Simulation summary

According to LAK on r2SCAN geometries, an O atom (bonded to 2 In and 2 Zn; 3.43 Å from the defect) at interstitial H (charge +1; as a hydroxyl; nearest metals Zn at 2.3 Å, Zn at 2.4 Å, Zn at 2.5 Å, Zn at 2.8 Å and In at 3.3 Å) in amorphous In-Zn oxide (In:Zn = 1:3) (remark: such values missed their lab check; a learned potential made the glass; includes a lasting rearrangement of the glass) has a ¹⁷O quadrupole coupling constant (C_Q) of 1.88 MHz. According to HSE06 on r2SCAN geometries, an O atom (bonded to 1 In and 3 Zn; 3.08 Å from the defect) at interstitial H (charge -1; as H on metal; nearest metals Zn at 1.6 Å, In at 2.0 Å, In at 3.3 Å, In at 3.3 Å and Zn at 3.4 Å) in amorphous multicomponent oxide with In, Ga and Zn cations in a mole ratio of 5:1:6 (remark: such values missed their lab check; a learned potential made the glass; usually not the lowest form at this charge; the sign means little, as η is near 1) has a ¹⁷O quadrupole coupling constant (C_Q) of -2.81 MHz. According to HSE06 on r2SCAN geometries, an O atom (bonded to 3 Ga; 3.30 Å from the defect) at an O vacancy holding two H (charge +2; as one H on metal and a hydroxyl; the missing O was bonded to 3 Ga; nearest metals Ga at 1.8 Å, Ga at 1.8 Å, Ga at 2.5 Å, Ga at 3.3 Å and Ga at 3.4 Å) in amorphous Ga-Zn-O with Ga:Zn = 5:1 (remark: such values missed their lab check; a learned potential made the glass) has a ¹⁷O quadrupole coupling constant (C_Q) of 6.65 MHz. At the HSE06 on r2SCAN geometries level, an O atom (bonded to 1 In and 2 Ga; 2.78 Å from the defect) at an O vacancy (charge 0; the missing O was bonded to 1 In and 3 Ga; nearest metals Ga at 1.6 Å, Ga at 1.7 Å, Ga at 2.3 Å, In at 2.7 Å and Ga at 3.2 Å) in amorphous In-Ga oxide (In:Ga = 1:2) (remark: such values missed their lab check; a learned potential made the glass) shows a ¹⁷O quadrupole coupling constant (C_Q) of 5.76 MHz. At the r2SCAN with semicore states level, an O atom (bonded to 4 In at 2.12 to 2.29 Å) in amorphous In-Ga-Zn oxide (In:Ga:Zn = 4:1:1) (defect-free, quenched sample 5) (remark: such values missed their lab check; a learned potential made the glass) shows a ¹⁷O quadrupole coupling constant (C_Q) of -1.32 MHz. According to HSE06 on r2SCAN geometries, an O atom (bonded to 3 In and 1 Ga; 3.78 Å from the defect) at interstitial H (charge -1; as a hydroxyl; nearest metals Ga at 2.4 Å, Ga at 2.5 Å, Zn at 2.5 Å, In at 2.7 Å and In at 2.7 Å) in amorphous multicomponent oxide with In, Ga and Zn cations in a mole ratio of 3:2:1 (remark: such values missed their lab check; a learned potential made the glass; it may ionize in a larger cell; metals trap two of the electrons, and in HSE06 such forms are almost never as stable as charge +1; the sign means little, as η is near 1) has a ¹⁷O quadrupole coupling constant (C_Q) of 1.54 MHz. At the r2SCAN meta-GGA level, an O atom (bonded to 4 In; 3.28 Å from the defect) at interstitial H (charge -1; as a hydroxyl; nearest metals In at 2.4 Å, Ga at 2.5 Å, In at 2.8 Å, In at 2.8 Å and In at 3.2 Å) in amorphous multicomponent oxide with In, Ga and Zn cations in a mole ratio of 2:1:1 (remark: such values missed their lab check; a learned potential made the glass; it may ionize in a larger cell; metals trap two of the electrons, and in HSE06 such forms are almost never as stable as charge +1; includes a lasting rearrangement of the glass) shows a ¹⁷O quadrupole coupling constant (C_Q) of -2.93 MHz and an EFG tensor asymmetry of 0.47. According to HSE06 on r2SCAN geometries, an O atom (bonded to 4 In; 2.83 Å from the defect) at an O vacancy with one H 2.6 Å away (charge -1; as H on metal; the missing O was bonded to 2 In and 1 Ga; the metals nearest to the vacant site are Ga at 1.6 Å, In at 1.9 Å, In at 2.0 Å, Ga at 3.6 Å and In at 3.7 Å) in amorphous In-Ga-O with In:Ga = 1:1 (remark: such values missed their lab check; a learned potential made the glass; metals trap two of the electrons, and in HSE06 such forms are almost never as stable as charge +1) has a ¹⁷O quadrupole coupling constant (C_Q) of 2.87 MHz.